Relaxed structures from a DFT study of one triplet O2 molecule in amorphous SiOₓ with x = 1.5 (modelled as Si44O66)

They can include metastable forms, forms that only their symmetry keeps from distorting, and reference structures, such as a clean host or a free molecule. Many lattices were held, and may come from another functional. Learned potentials proposed many of the starting structures, and made any amorphous part.

A cell of the film with one added O2 (68 O and 44 Si atoms, net moment 2 μB), relaxed in r2SCAN+rVV10:
112
Lattice="12.1691 0.0529 -0.1121 0.053 12.0625 -0.1557 -0.1116 -0.1557 11.8774" pbc="T T T"
Si 7.726 4.585 -0.088
O 2.324 6.082 0.053
O 0.735 0.659 0.213
O 2.861 11.149 0.311
O 3.123 1.668 0.636
O 5.601 7.337 0.726
Si 1.919 7.53 0.676
O 0.308 7.721 0.753
O 8.823 10.919 0.83
Si 2.138 0.461 1.033
Si 11.334 6.643 0.971
O 6.984 0.866 1.102
O 7.696 4.818 1.514
O 12.161 5.361 1.571
Si 7.955 11.892 1.78
O 10.232 7.149 2.045
O 2.525 7.655 2.179
Si 5.538 7.051 2.34
O 5.101 2.805 2.372
O 1.926 0.421 2.645
O 6.983 10.904 2.608
O 4.924 1.653 2.749
O 8.939 0.689 2.825
O 2.466 5.11 2.837
Si 7.329 5.613 2.9
Si 3.357 6.496 2.998
O 5.747 8.535 3.047
O 8.363 8.654 3.031
Si 0.83 5.12 3.057
Si 9.121 7.212 3.248
O 10.907 2.451 3.424
Si 7.022 9.486 3.388
O 0.562 6.475 3.925
Si 9.893 1.284 3.967
O 6.879 4.487 4.027
Si 12.131 3.349 4.057
Si 1.796 0.848 4.228
O 1.301 2.397 4.326
O 10.813 0.081 4.573
O 3.495 6.786 4.591
O 3.24 0.81 4.975
O 7.056 9.873 4.952
O 8.908 1.915 5.08
O 5.08 2.721 5.133
O 0.842 8.767 5.244
Si 0.316 7.217 5.339
Si 6.099 3.973 5.366
Si 10.154 7.16 5.362
Si 0.093 11.97 5.391
O 5.687 0.107 5.49
O 11.641 3.878 5.512
Si 4.597 1.283 5.721
O 5.255 5.236 5.934
O 9.728 5.672 5.944
Si 4.284 6.545 5.999
Si 6.422 10.868 6.073
O 5.202 7.857 6.278
O 9.536 8.348 6.307
O 7.18 3.401 6.428
Si 0.622 9.942 6.357
Si 8.48 2.442 6.546
O 1.177 6.477 6.499
Si 10.619 4.493 6.606
O 11.963 0.934 6.752
O 9.657 3.338 7.176
Si 5.189 9.215 7.243
O 2.009 10.26 7.155
O 4.434 1.394 7.34
O 11.716 9.447 7.352
O 9.449 10.769 7.378
O 8.255 1.178 7.519
Si 2.482 6.54 7.487
Si 10.109 9.281 7.523
Si 8.056 11.636 7.563
O 11.466 5.092 7.832
O 3.163 3.538 8.145
O 2.009 1.143 8.168
Si 3.038 9.475 8.154
Si 0.409 1.216 8.322
O 2.456 7.952 8.332
Si 3.371 1.956 8.419
O -0.052 2.669 8.822
Si 2.389 4.767 8.963
Si 0.12 4.253 9.109
O 7.795 8.062 9.096
Si 6.295 8.686 9.218
O -0.06 0.177 9.453
Si 9.376 8.227 9.462
O 3.054 10.165 9.635
O 9.984 6.766 9.781
Si 7.427 11.353 9.801
O 3.799 1.738 9.959
O 5.394 7.594 10.011
O 6.381 10.091 10.052
O 6.605 0.658 10.378
O 11.569 4.71 10.382
Si 12.095 11.715 10.687
O 9.54 9.141 10.808
O 0.671 10.218 10.784
Si 10.35 5.648 10.91
Si 3.382 5.204 11.031
O 6.596 5.42 11.011
Si 2.257 9.959 11.036
O 10.549 11.584 11.068
O 9.083 4.687 11.194
Si 5.342 6.451 11.157
Si 9.201 10.7 11.172
Si 4.092 2.175 11.506
O 7.237 2.895 11.52
O 2.472 8.464 11.572
Si 6.342 1.561 11.701
O 3.87 3.778 11.682

A cell of the film with one added O2 (68 O and 44 Si atoms, net moment 2 μB), relaxed in r2SCAN+rVV10:
112
Lattice="12.1691 0.0529 -0.1121 0.053 12.0625 -0.1557 -0.1116 -0.1557 11.8774" pbc="T T T"
O 2.201 6.071 0.073
O 0.723 0.691 0.167
O 2.804 11.142 0.326
O 3.127 1.648 0.698
O 5.506 7.297 0.707
Si 1.808 7.522 0.697
O 0.199 7.716 0.761
O 8.625 10.901 0.772
Si 2.092 0.465 1.037
Si 11.25 6.612 0.978
O 6.922 0.968 1.229
O 7.372 4.945 1.409
O 12.099 5.348 1.587
Si 7.895 11.909 1.796
O 9.666 3.812 1.931
O 10.13 7.124 2.032
O 2.394 7.645 2.208
Si 5.416 7.101 2.33
O 1.812 0.435 2.639
O 6.934 10.951 2.67
O 9.005 0.602 2.777
O 2.405 5.092 2.837
Si 7.168 5.624 2.875
O 9.585 4.39 3.027
Si 3.254 6.5 3.013
O 5.637 8.602 2.985
O 8.261 8.643 2.989
Si 0.768 5.061 3.064
Si 9.011 7.201 3.224
Si 6.94 9.496 3.376
O 11.078 2.178 3.516
O 6.68 4.444 3.918
Si 9.91 1.14 3.985
O 0.482 6.394 3.961
Si 1.725 0.812 4.238
Si -0.013 3.209 4.223
O 1.378 2.396 4.453
O 10.757 11.954 4.516
O 3.4 6.777 4.607
O 3.172 0.626 4.957
O 8.888 1.865 5.003
O 4.962 2.592 4.98
O 6.976 9.8 4.957
O 0.78 8.711 5.247
Si 5.941 3.872 5.255
Si 10.055 7.132 5.346
Si 0.223 7.174 5.349
Si 0.04 11.896 5.406
O 5.615 0.037 5.532
O 11.569 3.841 5.509
Si 4.498 1.196 5.689
O 5.084 5.101 5.883
O 9.643 5.641 5.917
Si 4.175 6.453 6.008
Si 6.339 10.782 6.089
O 7.06 3.306 6.281
O 5.141 7.725 6.328
O 9.443 8.317 6.299
Si 8.384 2.389 6.447
Si 0.577 9.882 6.37
O 1.054 6.447 6.54
Si 10.518 4.45 6.58
O 11.941 0.885 6.755
O 9.524 3.305 7.112
Si 5.127 9.118 7.248
O 1.955 10.178 7.185
O 4.306 1.4 7.302
O 11.633 9.405 7.339
O 8.15 1.135 7.427
O 9.364 10.74 7.385
Si 2.374 6.477 7.509
Si 10.024 9.253 7.512
Si 7.966 11.606 7.549
O 11.333 5.03 7.836
O 3.012 3.486 8.168
Si 2.985 9.397 8.185
O 1.935 1.055 8.302
Si 0.328 1.155 8.35
Si 3.287 1.917 8.449
O 2.391 7.88 8.37
O 12.019 2.667 8.7
Si 2.249 4.716 8.989
Si -0.016 4.196 9.116
O 7.729 7.994 9.169
Si 6.243 8.661 9.229
O 11.946 0.183 9.349
Si 9.32 8.215 9.468
O 3.003 10.109 9.656
O 9.995 6.783 9.775
Si 7.38 11.361 9.799
O 3.793 1.746 9.979
O 5.27 7.63 10.02
O 6.347 10.084 10.025
O 11.412 4.621 10.389
O 6.56 0.624 10.489
Si 12.027 11.707 10.713
O 9.503 9.144 10.801
O 0.615 10.217 10.801
O 6.403 5.384 10.868
Si 10.26 5.643 10.909
Si 3.25 5.189 11.044
Si 5.196 6.45 11.123
Si 2.197 9.944 11.057
O 8.912 4.8 11.168
Si 9.145 10.696 11.166
O 10.508 11.567 11.2
Si 4.051 2.186 11.539
O 7.189 2.908 11.505
O 2.387 8.452 11.611
O 3.775 3.782 11.714
Si 7.443 4.478 11.714
Si 6.296 1.585 11.77

A cell of the film with one added O2 (68 O and 44 Si atoms, net moment 2 μB), relaxed in r2SCAN+rVV10:
112
Lattice="11.8016 -0.0292 0.0445 -0.0291 11.7264 -0.1155 0.044 -0.115 11.9625" pbc="T T T"
Si 2.71 10.794 -0.053
O 5.688 7.792 0.259
O 8.396 2.551 0.435
O 10.658 1.225 0.533
Si 2.444 7.642 0.477
Si 4.556 6.676 0.613
O 10.444 5.014 0.698
O 7.788 5.11 0.72
Si 7.209 3.582 0.809
Si 9.149 5.955 0.983
O 8.883 9.578 1.006
O 6.416 11.435 0.968
Si 11.024 0.929 2.072
O 4.8 6.103 2.148
Si 2.111 11.535 2.122
O 0.814 0.767 2.158
O 9.221 6.484 2.515
Si 9.152 10.114 2.503
Si 6.254 10.993 2.533
O 10.232 11.322 2.486
Si 1.493 7.666 2.637
O 5.363 9.605 2.603
O 11.724 7.202 2.721
O 3.37 0.66 2.897
O 10.565 2.221 2.945
Si 6.678 3.057 2.97
O 7.745 10.652 3.112
O 5.266 2.323 3.202
O 7.92 2.052 3.401
O 2.497 6.603 3.432
Si 10.261 7.358 3.41
O 9.764 8.909 3.407
Si 4.14 6.686 3.538
Si 4.815 0.824 3.621
Si 1.829 9.771 3.637
O 1.721 3.571 3.748
Si 4.707 8.892 3.922
Si 9.39 2.432 4.04
O 6.705 4.317 4.006
O 3.332 9.686 4.339
O 9.243 4 4.524
O 2.102 3.008 4.767
O 0.748 10.122 4.805
O 4.646 5.917 4.867
O 10.356 6.816 4.919
O 4.651 0.712 5.23
Si 7.776 4.336 5.199
O 5.734 9.064 5.165
O 11.185 0.476 5.822
Si 9.76 1.224 5.931
O 8.557 0.127 6.025
O 7.774 5.743 5.97
Si 0.312 10.987 6.117
O 7.496 3.163 6.319
Si 4.324 5.684 6.431
Si 10.706 6.585 6.487
O 0.067 5.479 6.65
O 2.718 5.849 6.576
Si 6.073 9.62 6.662
Si 4.297 0.431 6.79
O 4.796 4.182 6.807
O 9.283 9.513 6.893
Si 8.107 10.636 6.89
O 11.372 7.944 7.076
O 4.973 10.755 7.129
O 9.705 2.171 7.282
Si 2.037 0.354 7.405
Si 8.602 5.973 7.381
Si 10.838 9.452 7.428
Si 1.463 5.365 7.493
O 5.084 6.698 7.45
O 1.447 1.89 7.568
O 4.891 1.679 7.683
Si 8.358 3.001 7.706
Si 4.372 3.192 8.033
Si 6.177 7.737 8.078
O 8.668 4.531 8.185
O 7.679 7.052 8.175
Si 2.042 3.24 8.338
O 7.998 11.229 8.404
O 1.484 6.414 8.745
O 7.572 2.136 8.829
O 2.037 11.38 8.787
O 5.068 3.779 9.387
Si 7.766 0.692 9.57
O 5.85 8.148 9.621
Si 10.969 9.505 9.745
Si 0.655 6.741 10.088
O 0.065 8.23 10.081
O 11.303 5.563 10.246
O 11.705 10.836 10.33
Si 1.392 11.537 10.278
O 9.523 9.302 10.442
O 6.5 0.282 10.489
O 9.108 0.786 10.466
Si 1.89 2.904 10.673
O 10.355 3.1 10.728
O 1.33 1.386 10.788
Si 4.783 3.838 10.981
Si 6.38 8.671 11.088
O 3.396 3.05 11.302
Si 11.211 4.347 11.321
O 1.627 6.646 11.369
Si 9.663 1.858 11.524
O 4.692 5.368 11.482
Si 5.839 10.958 11.455
O 4.241 11.228 11.506
O 0.906 3.834 11.587
Si 8.666 8.59 11.618
O 6.035 3.179 11.746
O 9.224 7.086 11.914
O 2.728 9.043 11.874

A cell of the film with one added O2 (68 O and 44 Si atoms, net moment 2 μB), relaxed in r2SCAN+rVV10:
112
Lattice="11.8016 -0.0292 0.0445 -0.0291 11.7264 -0.1155 0.044 -0.115 11.9625" pbc="T T T"
Si 2.714 10.795 -0.056
O 9.185 7.2 -0.036
O 5.693 7.791 0.266
O 8.39 2.551 0.426
O 10.648 1.218 0.539
Si 2.444 7.646 0.481
Si 4.557 6.68 0.617
O 10.436 5.005 0.711
O 7.783 5.111 0.725
Si 7.207 3.582 0.809
Si 9.146 5.953 0.994
O 8.891 9.58 1.012
O 6.414 11.426 0.971
O 0.815 0.76 2.149
Si 11.026 0.926 2.075
Si 2.115 11.532 2.122
O 4.798 6.104 2.151
O 9.219 6.481 2.526
Si 9.155 10.113 2.511
Si 6.255 10.985 2.536
O 10.235 11.321 2.497
Si 1.494 7.664 2.642
O 5.372 9.593 2.608
O 11.723 7.206 2.718
O 3.367 0.657 2.909
O 10.573 2.22 2.948
Si 6.686 3.05 2.97
O 7.746 10.651 3.116
O 5.275 2.311 3.193
O 7.929 2.047 3.4
O 2.493 6.594 3.435
Si 10.262 7.358 3.415
O 9.764 8.908 3.416
Si 4.136 6.682 3.543
Si 4.818 0.818 3.622
Si 1.833 9.769 3.638
Si 4.707 8.887 3.927
Si 9.398 2.428 4.043
O 6.707 4.308 4.009
O 3.338 9.693 4.335
O 9.246 3.995 4.528
O 0.755 10.12 4.808
O 4.646 5.914 4.871
O 10.367 6.815 4.922
O 4.662 0.72 5.233
Si 7.779 4.329 5.201
O 5.731 9.055 5.173
O 11.183 0.46 5.835
Si 9.763 1.217 5.934
O 8.552 0.127 6.026
O 7.778 5.737 5.972
Si 0.324 10.98 6.125
O 7.498 3.156 6.321
Si 4.333 5.679 6.436
Si 10.713 6.575 6.49
O 0.076 5.471 6.65
O 2.729 5.855 6.598
Si 6.085 9.615 6.665
Si 4.311 0.432 6.793
O 4.795 4.172 6.805
O 9.301 9.516 6.888
Si 8.117 10.63 6.889
O 11.373 7.931 7.091
O 5 10.764 7.132
O 9.708 2.165 7.284
Si 2.045 0.369 7.394
Si 8.61 5.965 7.38
O 2.585 8.881 7.382
Si 10.851 9.444 7.434
O 1.465 1.915 7.509
Si 1.468 5.357 7.499
O 5.108 6.683 7.452
O 4.897 1.679 7.693
Si 8.36 2.994 7.707
Si 4.377 3.191 8.04
Si 6.192 7.73 8.082
O 8.669 4.524 8.187
O 7.698 7.053 8.173
Si 2.047 3.238 8.335
O 8.005 11.22 8.406
O 3.09 8.753 8.49
O 7.573 2.128 8.828
O 1.472 6.387 8.764
O 2.037 11.458 8.8
O 5.075 3.786 9.39
Si 7.772 0.685 9.569
O 5.871 8.132 9.627
Si 10.976 9.507 9.749
Si 0.648 6.739 10.102
O 0.082 8.238 10.082
O 11.279 5.579 10.265
O 11.709 10.842 10.329
Si 1.389 11.559 10.29
O 6.509 0.275 10.491
O 9.116 0.784 10.462
O 9.534 9.298 10.45
Si 1.883 2.909 10.675
O 10.359 3.099 10.733
O 1.311 1.4 10.829
Si 4.781 3.844 10.983
Si 6.391 8.665 11.093
O 3.392 3.057 11.296
Si 11.204 4.352 11.329
O 1.623 6.646 11.38
Si 9.663 1.856 11.524
O 4.69 5.374 11.484
Si 5.843 10.951 11.454
O 4.246 11.222 11.496
O 0.907 3.857 11.579
Si 8.675 8.589 11.627
O 6.028 3.182 11.753
O 2.723 9.045 11.87

A cell of the film with one added O2 (68 O and 44 Si atoms, net moment 2 μB), relaxed in r2SCAN+rVV10:
112
Lattice="11.8016 -0.0292 0.0445 -0.0291 11.7264 -0.1155 0.044 -0.115 11.9625" pbc="T T T"
Si 2.706 10.85 -0.049
O 5.685 7.853 0.266
O 8.395 2.609 0.442
O 10.655 1.277 0.535
Si 2.443 7.703 0.486
Si 4.554 6.736 0.621
O 10.439 5.074 0.703
O 7.784 5.168 0.728
Si 7.207 3.639 0.815
Si 9.144 6.015 0.989
O 8.879 9.631 1.015
O 6.417 11.492 0.977
Si 11.02 0.985 2.075
Si 2.103 11.588 2.125
O 0.811 0.831 2.167
O 4.798 6.165 2.156
O 9.217 6.543 2.522
Si 9.151 10.169 2.51
Si 6.254 11.049 2.542
O 10.234 11.375 2.488
Si 1.489 7.725 2.645
O 5.361 9.662 2.61
O 11.72 7.258 2.722
O 3.377 0.697 2.888
O 10.553 2.277 2.942
Si 6.672 3.114 2.974
O 7.745 10.708 3.121
O 5.26 2.377 3.199
O 7.913 2.109 3.409
O 2.489 6.654 3.436
Si 10.259 7.414 3.416
O 9.764 8.966 3.416
Si 4.132 6.745 3.545
Si 4.813 0.878 3.623
Si 1.821 9.83 3.647
Si 4.699 8.952 3.928
Si 9.384 2.492 4.043
O 6.694 4.373 4.012
O 3.326 9.747 4.345
O 9.234 4.062 4.524
O 2.178 2.805 4.667
O 1.135 3.447 4.691
O 0.743 10.184 4.816
O 4.638 5.981 4.877
O 10.359 6.87 4.925
O 4.642 0.773 5.232
Si 7.768 4.397 5.202
O 5.726 9.124 5.171
O 11.183 0.545 5.827
Si 9.755 1.289 5.936
O 8.555 0.189 6.032
O 7.767 5.805 5.971
Si 0.305 11.053 6.125
O 7.49 3.225 6.324
Si 4.312 5.747 6.44
Si 10.697 6.651 6.498
O 2.705 5.904 6.581
O 0.051 5.544 6.682
Si 6.065 9.683 6.667
Si 4.29 0.494 6.793
O 4.787 4.245 6.815
O 9.274 9.576 6.904
Si 8.098 10.7 6.896
O 11.365 8.012 7.08
O 4.964 10.818 7.133
O 9.699 2.234 7.288
Si 2.031 0.418 7.412
Si 8.591 6.037 7.384
Si 10.83 9.517 7.437
Si 1.455 5.428 7.509
O 5.067 6.764 7.459
O 1.44 1.954 7.579
O 4.884 1.742 7.686
Si 8.351 3.064 7.711
Si 4.365 3.254 8.041
Si 6.164 7.8 8.084
O 8.661 4.595 8.187
O 7.665 7.113 8.178
Si 2.037 3.303 8.353
O 7.984 11.294 8.409
O 7.565 2.2 8.835
O 1.489 6.478 8.761
O 2.035 11.443 8.793
O 5.063 3.84 9.395
Si 7.758 0.756 9.576
O 5.841 8.211 9.628
Si 10.965 9.565 9.753
Si 0.653 6.802 10.1
O 0.06 8.29 10.091
O 11.303 5.621 10.253
O 11.702 10.896 10.336
Si 1.391 11.596 10.284
O 6.495 0.346 10.499
O 9.103 0.849 10.468
O 9.52 9.364 10.45
Si 1.888 2.963 10.686
O 10.355 3.158 10.735
O 1.33 1.445 10.8
Si 4.781 3.898 10.989
Si 6.375 8.732 11.094
O 3.395 3.109 11.313
Si 11.209 4.406 11.329
O 1.62 6.705 11.385
Si 9.661 1.916 11.528
O 4.691 5.427 11.492
Si 5.835 11.02 11.464
O 4.237 11.291 11.52
O 0.903 3.893 11.599
Si 8.661 8.648 11.624
O 6.035 3.237 11.75
O 9.218 7.144 11.917
O 2.73 9.1 11.872

A cell of the film with one added O2 (68 O and 44 Si atoms, net moment 2 μB), relaxed in r2SCAN+rVV10:
112
Lattice="12.3259 -0.014 -0.1018 -0.0141 12.1169 -0.0918 -0.1019 -0.0921 11.9295" pbc="T T T"
Si 10.467 4.588 -0.076
O 10.602 8.163 -0.136
O 0.141 1.204 0.005
O 4.172 2.399 0.107
O 3.381 9.714 0.46
O 11.324 3.414 0.595
Si 3.271 3.642 0.65
Si 6.344 11.115 0.745
Si 8.694 5.582 1.073
Si 12.119 2.126 1.177
Si 8.493 10.271 1.154
O 8.814 1.932 1.329
Si 7.433 2.819 1.359
O 4.284 4.663 1.44
O 0.117 7.033 1.416
Si 5.683 7.474 1.359
Si 4.716 9.589 1.41
O 7.764 4.369 1.694
O 9.42 11.501 1.705
O 6.174 0.207 1.94
O 2.63 6.691 2.082
O 11.191 1.289 2.217
Si 1.599 3.246 2.242
O 0.513 10.617 2.2
Si 9.618 0.91 2.327
Si 4.13 6.048 2.322
O 8.876 6.668 2.287
O 8.305 9.227 2.421
O 0.943 4.732 2.521
Si 1.092 6.341 2.485
O 1.355 11.463 2.471
Si 7.679 7.738 2.635
Si 6.189 1.546 2.825
O 4.327 9.974 2.954
O 4.66 1.898 3.171
O 2.272 2.754 3.66
O 0.673 6.929 3.93
O 7.031 1.251 4.205
O 7.23 7.536 4.174
O 2.282 8.957 4.233
Si 3.743 2.558 4.324
Si 8.662 1.381 4.412
Si 3.666 9.764 4.403
Si 4.47 5.57 4.608
O 8.95 2.966 4.708
O 4.423 3.931 4.814
Si 1.406 7.854 5.046
O 3.313 11.166 5.107
Si 6.595 6.431 5.193
O 4.704 8.915 5.324
O 7.653 5.227 5.376
O 3.706 1.602 5.606
O 9.104 0.483 5.69
Si 8.64 4.049 5.888
O 0.309 8.634 5.965
Si 2.903 6.483 6.174
Si 3.557 0.173 6.324
O 10.081 4.734 6.255
O 6.356 7.275 6.58
Si 5.086 8.268 6.782
O 2.137 5.21 6.855
O 7.365 11.172 6.979
O 4.86 11.921 7.085
Si 8.599 0.116 7.188
O 10.96 7.11 7.183
O 2.28 0.32 7.327
O 3.788 7.399 7.253
Si 12.068 8.276 7.341
Si 10.702 5.55 7.511
O 1.319 2.818 7.716
Si 7.678 3.058 7.82
O 5.471 9.451 7.802
Si 5.975 10.992 7.785
O 8.116 1.482 7.929
O 6.032 3.157 7.898
O 9.781 11.577 7.937
Si 1.318 4.422 8.035
O 12.093 4.867 7.963
O 11.464 9.581 8.052
O 0.989 7.72 8.32
Si 2.15 1.577 8.351
O 3.661 2.097 8.624
O 9.604 5.499 8.689
Si 10.643 10.656 8.934
Si 4.867 3.117 9.041
O 4.202 4.595 9.239
O 6.279 11.462 9.3
Si 8.575 4.487 9.452
O 1.43 1.104 9.71
O 11.645 11.619 9.745
Si 2.719 4.986 9.822
Si 1.695 7.831 9.772
O 2.521 9.206 9.878
O 7.374 5.449 10.022
O 2.689 6.592 10.016
O 9.684 9.879 9.98
O 3.932 11.327 10.432
Si 5.462 11.884 10.648
Si 0.562 0.196 10.725
O 9.454 3.829 10.662
O 8.085 7.944 10.782
O 0.537 7.812 10.896
Si 5.375 2.086 11.042
Si 2.809 10.324 11.009
O 11.367 5.625 11.206
Si 7.395 6.528 11.247
O 2.495 4.285 11.279
Si 9.264 8.975 11.26
O 1.46 11.155 11.285
O 5.869 6.882 11.716
O 6.718 2.657 11.779
Si 11.781 7.102 11.751

A cell of the film with one added O2 (68 O and 44 Si atoms, net moment 2 μB), relaxed in r2SCAN+rVV10:
112
Lattice="12.3259 -0.014 -0.1018 -0.0141 12.1169 -0.0918 -0.1019 -0.0921 11.9295" pbc="T T T"
Si 10.471 4.593 -0.08
O 10.605 8.163 -0.137
O 0.137 1.22 -0.011
O 4.183 2.407 0.097
O 3.397 9.709 0.453
O 11.326 3.424 0.6
Si 3.283 3.65 0.642
Si 6.353 11.12 0.741
Si 8.701 5.589 1.069
Si 12.124 2.132 1.17
Si 8.501 10.276 1.15
O 8.826 1.939 1.331
Si 7.444 2.824 1.355
O 4.298 4.667 1.436
O 0.131 7.036 1.404
Si 5.694 7.479 1.357
Si 4.728 9.593 1.409
O 7.771 4.375 1.687
O 9.427 11.505 1.704
O 6.184 0.212 1.936
O 2.642 6.694 2.075
O 11.205 1.289 2.212
Si 1.61 3.25 2.231
Si 9.631 0.913 2.327
Si 4.142 6.052 2.317
O 8.886 6.671 2.286
O 8.315 9.23 2.416
O 0.953 4.735 2.512
Si 1.103 6.344 2.475
Si 7.69 7.742 2.633
Si 6.198 1.553 2.82
O 4.332 9.987 2.949
O 4.668 1.905 3.165
O 2.28 2.758 3.652
O 0.683 6.933 3.92
O 7.04 1.257 4.199
O 7.241 7.54 4.173
O 2.284 8.969 4.223
Si 3.75 2.564 4.317
Si 8.67 1.387 4.411
Si 3.672 9.768 4.397
Si 4.479 5.575 4.604
O 8.959 2.971 4.703
O 0.202 11.689 4.655
O 4.429 3.936 4.809
Si 1.412 7.861 5.035
O 3.332 11.168 5.113
Si 6.605 6.436 5.191
O 4.707 8.906 5.311
O 7.665 5.234 5.376
O 3.712 1.607 5.599
O 9.103 0.491 5.692
O 12.045 11.822 5.669
Si 8.651 4.053 5.884
O 0.311 8.637 5.953
Si 2.909 6.489 6.166
Si 3.578 0.18 6.323
O 10.093 4.733 6.253
O 6.363 7.28 6.577
O 2.142 5.216 6.847
Si 5.09 8.271 6.774
O 7.385 11.166 6.985
O 4.888 11.939 7.078
Si 8.608 0.122 7.192
O 10.969 7.11 7.176
O 3.793 7.403 7.248
O 2.308 0.323 7.333
Si 12.072 8.28 7.33
Si 10.712 5.551 7.509
O 1.331 2.821 7.716
Si 7.686 3.064 7.816
O 5.469 9.459 7.788
Si 5.988 10.995 7.782
O 8.115 1.486 7.931
O 6.04 3.173 7.889
O 9.794 11.595 7.945
Si 1.329 4.426 8.031
O 12.103 4.869 7.964
O 11.462 9.583 8.037
O 0.998 7.731 8.307
Si 2.166 1.582 8.352
O 3.674 2.112 8.622
O 9.613 5.502 8.685
Si 10.656 10.661 8.929
Si 4.881 3.132 9.037
O 4.215 4.61 9.237
O 6.287 11.457 9.3
Si 8.582 4.492 9.449
O 1.451 1.105 9.711
O 11.674 11.61 9.737
Si 2.73 4.999 9.816
Si 1.697 7.842 9.763
O 2.512 9.223 9.877
O 7.383 5.455 10.019
O 2.695 6.607 10.008
O 9.699 9.886 9.979
O 3.938 11.333 10.432
Si 5.469 11.889 10.645
Si 0.576 0.201 10.726
O 9.46 3.831 10.659
O 8.093 7.952 10.774
O 0.533 7.815 10.879
Si 5.388 2.092 11.034
Si 2.814 10.332 11.013
O 11.371 5.626 11.198
Si 7.404 6.537 11.242
O 2.507 4.299 11.274
Si 9.272 8.981 11.255
O 1.475 11.172 11.31
O 5.877 6.893 11.712
Si 11.786 7.103 11.742
O 6.732 2.656 11.774

A cell of the film with one added O2 (68 O and 44 Si atoms, net moment 2 μB), relaxed in r2SCAN+rVV10:
112
Lattice="12.3259 -0.014 -0.1018 -0.0141 12.1169 -0.0918 -0.1019 -0.0921 11.9295" pbc="T T T"
Si 10.471 4.595 -0.073
O 10.607 8.168 -0.14
O 0.146 1.23 -0.007
O 4.181 2.41 0.108
O 3.392 9.717 0.46
O 11.323 3.425 0.611
Si 3.279 3.653 0.65
Si 6.349 11.123 0.739
Si 8.698 5.591 1.071
Si 8.496 10.28 1.142
Si 12.124 2.135 1.177
O 8.829 1.948 1.337
Si 7.443 2.828 1.362
O 4.291 4.671 1.443
O 0.115 7.039 1.426
Si 5.687 7.479 1.355
Si 4.726 9.596 1.409
O 7.766 4.38 1.694
O 9.419 11.511 1.695
O 6.19 0.213 1.938
O 2.633 6.696 2.084
O 11.205 1.282 2.213
Si 1.607 3.255 2.241
Si 9.629 0.914 2.328
Si 4.135 6.058 2.322
O 8.883 6.678 2.284
O 8.302 9.234 2.408
O 0.946 4.738 2.526
Si 1.095 6.347 2.491
Si 7.683 7.745 2.629
Si 6.2 1.551 2.825
O 4.339 9.983 2.953
O 4.669 1.9 3.17
O 2.284 2.763 3.658
O 0.682 6.935 3.938
O 7.042 1.256 4.205
O 7.24 7.547 4.171
O 2.291 8.966 4.228
Si 3.755 2.567 4.321
Si 8.672 1.392 4.413
Si 3.674 9.774 4.4
O 10.446 10.101 4.407
Si 4.485 5.578 4.607
O 8.957 2.979 4.701
O 4.44 3.938 4.806
Si 1.424 7.861 5.048
O 3.32 11.179 5.099
Si 6.609 6.443 5.192
O 9.75 9.538 5.242
O 4.71 8.925 5.325
O 7.669 5.241 5.379
O 3.716 1.614 5.605
O 9.112 0.506 5.699
Si 8.651 4.057 5.886
O 0.336 8.638 5.978
Si 2.921 6.488 6.174
Si 3.568 0.182 6.319
O 10.093 4.737 6.256
O 6.37 7.289 6.578
Si 5.097 8.278 6.781
O 2.15 5.217 6.854
O 7.38 11.181 6.985
O 4.873 11.928 7.075
Si 8.612 0.127 7.194
O 10.972 7.116 7.18
O 2.294 0.329 7.325
O 3.803 7.405 7.255
Si 12.081 8.279 7.346
Si 10.713 5.556 7.511
O 1.334 2.827 7.724
Si 7.69 3.066 7.821
O 5.481 9.461 7.801
Si 5.985 11.002 7.783
O 8.127 1.49 7.941
O 6.044 3.167 7.898
O 9.799 11.588 7.936
Si 1.331 4.433 8.037
O 12.105 4.873 7.964
O 11.479 9.587 8.053
O 0.994 7.718 8.332
Si 2.164 1.583 8.353
O 3.675 2.104 8.626
O 9.616 5.508 8.69
Si 10.656 10.663 8.933
Si 4.88 3.127 9.042
O 4.214 4.605 9.237
O 6.28 11.474 9.299
Si 8.586 4.495 9.451
O 1.447 1.101 9.71
Si 2.732 5 9.823
Si 1.703 7.839 9.781
O 11.66 11.62 9.75
O 2.514 9.223 9.883
O 7.384 5.455 10.02
O 2.707 6.607 10.021
O 9.692 9.885 9.974
O 3.932 11.338 10.435
Si 5.463 11.896 10.647
Si 0.572 0.205 10.73
O 9.464 3.835 10.662
O 8.091 7.951 10.776
O 0.55 7.812 10.909
Si 5.384 2.096 11.044
Si 2.81 10.336 11.017
O 11.375 5.628 11.211
Si 7.401 6.535 11.244
O 2.505 4.297 11.278
Si 9.271 8.981 11.254
O 1.467 11.171 11.311
O 5.874 6.888 11.711
O 6.73 2.659 11.782
Si 11.787 7.105 11.757
